Simulation summary

gas-phase ion-pair formation e⁻ + BH2(NMe3) → BH(NMe3)⁺ + H⁻ + e⁻ by PBE0-D3(BJ)//ωB97X-D3(BJ) (remark: not checked against measurements) => thermochemical threshold energy at 0 K 9.14 eV
electron-impact ion-pair formation from gas-phase RuF(CO)₃ giving Ru(CO)₃⁺ and F⁻ by ωB97M-V//ωB97X-D3(BJ) (remark: not checked against measurements) => thermochemical threshold energy at 0 K 8.20 eV
gas-phase electron-impact dissociative ionization CdBr + e⁻ → Br⁺ + Cd + 2e⁻ by r2SCAN-D4//ωB97X-D3(BJ) (remark: not checked against measurements) => thermochemical threshold energy at 0 K 13.53 eV
gas-phase ion-pair formation e⁻ + V(NEtMe)4 → V(NEtMe)3⁻ + NEtMe⁺ (rearranged) + e⁻ by ωB97M-V//ωB97X-D3(BJ) (remark: not checked against measurements) => thermochemical threshold energy at 0 K 7.24 eV
gas-phase dissociative electron attachment e⁻ + FeCpH(CO) → FeH(CO)⁻ + Cp by r2SCAN-D4//ωB97X-D3(BJ) (remark: not checked against measurements) => thermochemical threshold energy at 0 K 2.41 eV
gas-phase DEA reaction HfHF₂ + e⁻ → HfHF⁻ + F by CCSD(T)//ωB97X-D3(BJ) (remark: not checked against measurements) => thermochemical threshold energy at 0 K 6.23 eV
electron-impact ion-pair formation from gas-phase CH₂FCN giving CH₂CN⁺ and F⁻, parent molecule: fluoroacetonitrile by B2GP-PLYP-D3(BJ)//ωB97X-D3(BJ) (remark: not checked against measurements) => thermochemical threshold energy at 0 K 10.98 eV
the gas-phase dissociative electron attachment e⁻ + HfF4(CO) → HfF4⁻ + CO by r2SCAN-D4//ωB97X-D3(BJ) (remark: not checked against measurements) => thermochemical threshold energy at 0 K -0.11 eV
gas-phase dissociative electron attachment e⁻ + InMe2Cl → InMeCl⁻ + CH3 by r2SCAN-D4//ωB97X-D3(BJ) (remark: not checked against measurements) => thermochemical threshold energy at 0 K 0.39 eV
gas-phase electron-impact dissociative ionization MoOBr₃ + e⁻ → O⁺ + MoBr₃ + 2e⁻ by CCSD(T)//ωB97X-D3(BJ) (remark: not checked against measurements; some of this molecule's thresholds have a large triples correction) => thermochemical threshold energy at 0 K 19.71 eV
the gas-phase dissociative electron attachment e⁻ + (CH2SiH3)2 → SiH3CHCH2SiH3⁻ + H, parent molecule: 1,4-disilabutane by r2SCAN-D4//ωB97X-D3(BJ) (remark: not checked against measurements) => thermochemical threshold energy at 0 K 2.89 eV
gas-phase dissociative electron attachment e⁻ + PtCp(OH) → Pt(OH)⁻ + Cp by ωB97M-V//ωB97X-D3(BJ) (remark: not checked against measurements) => thermochemical threshold energy at 0 K 1.58 eV
gas-phase dissociative ionization e⁻ + HfPh(OMe)3 → HfPh(OMe)2 + OCH3⁺ (rearranged) + 2 e⁻ by r2SCAN-D4//ωB97X-D3(BJ) (remark: not checked against measurements) => thermochemical threshold energy at 0 K 12.56 eV
gas-phase electron-impact dissociative ionization AuCl(C₂H₄) + e⁻ → C₂H₄⁺ + AuCl + 2e⁻ by ωB97M-V//ωB97X-D3(BJ) (remark: not checked against measurements) => thermochemical threshold energy at 0 K 12.24 eV
the gas-phase dissociative ionization e⁻ + InCl2Br → InCl2 + Br⁺ + 2 e⁻ by CCSD(T)//ωB97X-D3(BJ) (remark: not checked against measurements) => thermochemical threshold energy at 0 K 14.86 eV
gas-phase ion-pair formation e⁻ + SiH3(nBu) → SiH3⁻ + nBu⁺ (rearranged) + e⁻ by ωB97M-V//ωB97X-D3(BJ) (remark: not checked against measurements) => thermochemical threshold energy at 0 K 9.16 eV